Simulation summary

| formula | symmetry | theory | static birefringence Δn (IPA) | zero-frequency IPA refractive index n(0) | lab value |
|---|---|---|---|---|---|
| KInZrBr₆ | R3, #146 | r2SCAN+rVV10 with independent particles and HSE06's gap, at long wavelengths | 0.048 | 2.08 | - |
| boron disulfide | Cm, #8 | r2SCAN with independent particles and HSE06's gap, at long wavelengths | 0.657 | 2.04 | - |
| Cd₂PCl₂ | P2₁/c, #14 | r2SCAN+rVV10 with independent particles and HSE06's gap, at long wavelengths | 0.034 | 2.28 | - |
| Ba₂CuSbF₂ | R3m, #160 | r2SCAN+rVV10 with independent particles and HSE06's gap, at long wavelengths | 0.468 | 2.62 | - |
| HfGeTe₄ | Cmc2₁, #36 | r2SCAN+rVV10 with independent particles and r2SCAN+rVV10's gap, at long wavelengths | 0.657 | 3.83 | - |
| orthorhombic BaCu₂S₂ | - | r2SCAN+rVV10 with independent particles and HSE06's gap, at long wavelengths | 0.180 | 2.72 | - |
| rhombohedral BTO | - | r2SCAN+rVV10 with independent particles and HSE06's gap, at long wavelengths | 0.060 | 2.23 | BaTiO3 (P4mm): size of the birefringence = 0.07 (single crystal), refractive index = 2.365 (at 546 nm) |
| rhombohedral germanium selenide | - | r2SCAN+rVV10 with independent particles and G0W0's gap, at long wavelengths | 0.169 | 4.85 | GeSe (Pnma): refractive index = 4.25 (at 589 nm) |